formula; system; method; remark; specific resistance added to the clean boundary's [fΩ m²]; specific resistance [fΩ m²]; mean electron reflection probability [%]; Landauer conductance per area [×10¹⁵ S/m²]
manganese at a Σ5 (001) twist grain boundary in face-centered cubic rhodium; substitutional solute on the Rh site, 2.77 atoms nm⁻²; PBEsol + Landauer transport; "the same calculation in r2SCAN missed its lab check on pure metals' clean boundaries; what a magnetic solute adds depends strongly on the functional; may not be converged"; 0.085; 0.506; 54.4; 1.076
copper impurity at the Σ5 (310)[001] symmetric tilt boundary in fcc aluminum; interstitial site, solute coverage 0.99 atoms/nm²; r2SCAN + Landauer transport; "this method missed its lab check on pure metals' clean boundaries; may not be converged"; -0.002; 0.343; 33.0; 0.9621
CsCl-type RuAl bicrystal with W-for-Al substitution at its Σ5 (310)[001] symmetric tilt boundary; areal solute density 3.55 atoms/nm²; PBEsol + Landauer transport; "the same calculation in r2SCAN missed its lab check on pure metals' clean boundaries; the solute hardly binds there; the solute's site lies off the boundary plane; may not be converged"; 0.22; 2.46; 76.4; 0.3103
F-containing (011) twin boundary of NiSi (structure type MnP, F in interstitial positions); areal solute density 1.51 atoms/nm²; LAK + Landauer transport; "the same calculation in r2SCAN missed its lab check on pure metals' clean boundaries; may not be converged"; 0.51; 2.39; 57.2; 0.2392
Mg at the Σ5 (210)[001] symmetric tilt grain boundary in fcc Cu; substituting for Cu, 1.17 solute atoms per nm²; LAK + Landauer transport; "the same calculation in r2SCAN missed its lab check on pure metals' clean boundaries; may not be converged"; 0.009; 0.154; 15.1; 0.9799
Ni in place of Si at the (011) twin boundary in C54-phase TiSi2; coverage of 0.88 solute atoms per nm², with c the longest axis and a the shortest; LAK + Landauer transport; "the same calculation in r2SCAN missed its lab check on pure metals' clean boundaries; may not be converged"; 0.306; 1.12; 40.8; 0.3643
C at the (11-23)[1-100] symmetric tilt grain boundary in hcp Ru; interstitial, 3.63 solute atoms per nm²; LAK + Landauer transport; "the same calculation in r2SCAN missed its lab check on pure metals' clean boundaries; may not be converged"; -0.040; 0.617; 51.9; 0.8409
aluminum at a Σ5 (001) twist grain boundary in face-centered cubic iridium; substitutional solute on the Ir site, 1.35 atoms nm⁻²; LAK + Landauer transport; "the same calculation in r2SCAN missed its lab check on pure metals' clean boundaries; may not be converged"; 0.050; 0.674; 57.3; 0.8505
Ti at the Σ3 (112)[1-10] coherent twin boundary in bcc Mo; substitutional solute on the Mo site, 1.37 atoms nm⁻²; PBEsol + Landauer transport; "the same calculation in r2SCAN missed its lab check on pure metals' clean boundaries; the solute hardly binds there; the solute's site lies off the boundary plane; may not be converged"; 0.044; 0.692; 46.2; 0.6676
Cu-substituted (112)[1-10] STGB (Si site) of C11b MoSi2; areal solute density 4.89 atoms/nm²; PBEsol + Landauer transport; "the same calculation in r2SCAN missed its lab check on pure metals' clean boundaries; may not be converged; sensitive to the cell, as the crystal has few channels"; 3; 16.7; 70.7; 0.04236
Si substituting for Al at the Σ3 (111)[1-10] symmetric tilt grain boundary in CsCl-type NiAl; 7.04 solute atoms per nm²; PBEsol + Landauer transport; "the same calculation in r2SCAN missed its lab check on pure metals' clean boundaries; may not be converged"; 0.213; 0.892; 49.1; 0.5511
P substituting for Cu at the (211) twin boundary in θ-CuAl2; areal solute density 1.36 atoms/nm²; r2SCAN + Landauer transport; "this method missed its lab check on pure metals' clean boundaries; may include another fault beside the boundary; may not be converged"; 0.056; 0.970; 48.0; 0.4952
Mn_Sc substitution at the Σ5 (310)[001] STGB in Cu3Au-type Al3Sc; areal solute density 0.95 atoms/nm²; LDA + Landauer transport; "the same calculation in r2SCAN missed its lab check on pure metals' clean boundaries; what a magnetic solute adds depends strongly on the functional; may not be converged"; 0.23; 1.99; 53.6; 0.2691
P substituting for Si at the Σ5 (310)[001] symmetric tilt grain boundary in fluorite CoSi2; areal solute density 1.12 atoms/nm²; r2SCAN + Landauer transport; "this method missed its lab check on pure metals' clean boundaries; a lower structure may exist; may not be converged"; 0.1; 2.45; 66.1; 0.2697